adsorbed atomic N on an W-terminated, otherwise clean WC(0001) slab, θ = 1.14 nm⁻² / vdW-DF2 / shortest bond from adsorbate N to surface W 2.04 Å